{"compound": "2H-aluminium nitride", "system": "sulfur–titanium defect pair (SN–TiAl)", "method": "DFT-r2SCAN", "(2+/+) charge transition level above the VBM [eV]": 2.22, "(+/0) charge transition level above the VBM [eV]": 3.47}
{"compound": "orthorhombic Ga2InN3", "space_group": "Cmc21, no. 36", "system": "nitrogen on the gallium site (NGa)", "method": "r²SCAN with HSE06 band edges", "no. of unpaired e⁻ (charge +2)": 0.00, "no. of unpaired e⁻ (charge +1)": 1, "no. of unpaired e⁻ (charge 0)": 0.00}